Calculations on Li7Mg5Ni4Ag2 [Cm, #8] ((001) plane strained biaxially by -1%) with DFT-r2SCAN yield a longest Ni–neighbour distance in the first coordination sphere of 3.311 Å and a (001) out-of-plane strain of 0.677 %.

Calculations on Zr3NiO [Cmcm] (+0.5% uniaxial strain along [100]) with DFT-r2SCAN yield a longest Ni–neighbour distance in the first coordination sphere of 2.662 Å and a mean transverse normal strain of -0.140 %.

Calculations on Fe3PtNi4 [Pmmm, #47] with DFT-PBEsol yield a longest Ni–neighbour distance in the first coordination sphere of 2.577 Å.

With DFT-PBEsol, we obtain for Fe7Ni [Pmmm, #47] ((100) plane strained biaxially by +2%) a longest Ni–neighbour distance in the first coordination sphere of 2.453 Å and a (100) out-of-plane strain of -2.313 %.

With DFT-HSE06, we obtain for Ti5Pt3Ni2Ge5 [C2, #5] (under an applied pressure of 15 GPa) a longest Ni–neighbour distance in the first coordination sphere of 2.410 Å and a relative volume change of -7.251 %.

Calculations on SrCa7Ni4 [P1] (+1.5% biaxial strain in the (100) plane) with DFT-r2SCAN yield a longest Ni–neighbour distance in the first coordination sphere of 2.326 Å and a (100) out-of-plane strain of -0.913 %.

Calculations on ZrNiGe [Pnma] (+2% uniaxial strain along [100]) with DFT-r2SCAN yield a longest Ni–neighbour distance in the first coordination sphere of 3.161 Å and a mean transverse normal strain of -0.498 %.

Calculations on Pt2Mo-type VNi2 [Immm] (+2.4% biaxial strain in the (001) plane) with DFT-r2SCAN yield a longest Ni–neighbour distance in the first coordination sphere of 2.563 Å and a (001) out-of-plane strain of -1.607 %.

With DFT-PBEsol, we obtain for FePtPdNi [Pmm2, #25] ((100) plane strained biaxially by -2.4%) a longest Ni–neighbour distance in the first coordination sphere of 2.672 Å and a (100) out-of-plane strain of 2.799 %.

With DFT-PBEsol, we obtain for YNiS3 [Pnma, #62] ((001) plane strained biaxially by -3%) a longest Ni–neighbour distance in the first coordination sphere of 2.346 Å and a (001) out-of-plane strain of 8.320 %.

With DFT-r2SCAN, we obtain for HfZrNi8As4 [Cmmm] (+2% biaxial strain in the (100) plane) a longest Ni–neighbour distance in the first coordination sphere of 2.633 Å and a (100) out-of-plane strain of -1.821 %.

With DFT-PBEsol, we obtain for Fe2CoNiGe8 [Immm, #71] a longest Ni–neighbour distance in the first coordination sphere of 2.332 Å.

With DFT-r2SCAN, we obtain for Ni2AgCu2Al5 [C2/m, #12] ((010) plane strained biaxially by +1.2%) a longest Ni–neighbour distance in the first coordination sphere of 2.807 Å and a (010) out-of-plane strain of -0.749 %.